Computed values

Ge₃SiC [C2/m, #12], P(C) defect, 1 of 6 replaced; PET-OMAD-S (machine-learned potential); substitution energy E_sub: -1.6 eV
tungsten molybdenum germanide (WMoGe₄) [P4/mmm, #123], (110) facet, slab thickness = 7.0 Å; HSEsol; work function Φ: 4.5 eV
InGeGaTe₃ [P3m1, #156]; r2SCAN+SOC; near-Fermi-level density of states (DOS, window half-width ≈ 0.4 eV): 0.367 states/eV per atom
Cd₃Mg₂S₄Se [Imm2, #44]; DFT-HSE06; calculated band gap: 1.4 eV
TiPtSTe₃ [P3m1, #156], P(S) defect, 1 of 4 replaced; rVV10; near-Fermi-level density of states (DOS, window half-width ≈ 0.4 eV): 0.548 states/eV per atom; M_tot per cell: 0.000 μ_B; largest local magnetic moment (spin contribution): 0.000 μ_B
Ca3Cu7ZnAg [R-3m]; DFT-PBEsol; formation energy: -0.1 eV/atom
CaYSeS [R3m], (11-20) surface, 4.0 Å film; TM; near-Fermi-level density of states (DOS, window half-width ≈ 0.2 eV): 0.928 states/eV per atom
LaCd₃ intermetallic [P6₃/mmc, #194]; MACE-MPA-0 (machine-learned potential); cell volume per atom: 27 Å^3/atom